Calculated properties

crystal; symmetry; functional; energy of formation [eV per atom]
calcium zirconium sulfide; No. 155; PET-MAD-S 1.6+D3(BJ) (machine-learned potential); -2.09